Q: What does rev-vdW-DF2 with HSE06 band edges give for Sn_{Ge} in zincblende Ge₀.₅Si₀.₅ (Δμi = 0 for all elements, relative to the elemental phases) (remark: not checked against measurements)?
A: The defect formation energy with EF halfway between the VBM and CBM is 0.61 eV and the energetically most favorable charge state, Fermi level halfway between VBM and CBM is 0.00 e.

Q: What does PBE0-D3(BJ)/SMD//B3LYP-D4 with no outer waters give for the aqueous conversion of [Zn(C6H4O2)(OH)(H2O)]⁻ (distorted tetrahedral, singlet, ligand bound by 2 phenolic O) to [Zn(C6H4O2)(OH)]⁻ (trigonal planar, singlet, ligand bound by 2 phenolic O) (balanced by liquid water; ligand, in any protonation state: catecholate) (remark: not checked against measurements)?
A: The Gibbs energy change under standard-state conditions at 25 °C is 10.0 kJ mol⁻¹.

Q: What does transition-state theory on r2SCAN+rVV10 give for the reaction O-SiH2(NEt2)* + H2O → O-SiH2(OH)* + HNEt2 (co-reactant's ligand exchange; following O-H* + SiH2(NEt2)2 → O-SiH2(NEt2)* + HNEt2; the grafted Si is bonded to one O of the surface) on amorphous InGaZnO₄ surface with an OH density of 6.9 nm⁻² (surface cell area 1.16 nm²) (remark: this method missed its lab check on barriers; a lower path may exist; one patch of a glass that a learned potential made)?
A: The log k (base 10, s⁻¹) referenced to the adsorbed state, T = 300 °C is 4.9 and the log k (base 10, s⁻¹) referenced to the adsorbed state, T = 400 °C is 5.8.

Task: estimate the binary-encounter-Bethe (BEB) theory on Hartree-Fock orbitals with an ωB97M-V threshold result for gaseous Ti(SiH3)(OMe)3 (name: trimethoxo(silyl)titanium) (remark: not checked against measurements; Hartree-Fock's electronic state may differ from DFT's).
Answer: total electron-impact ionization cross section at the peak 20.1 Å² and electron energy at the ionization cross section maximum 80 eV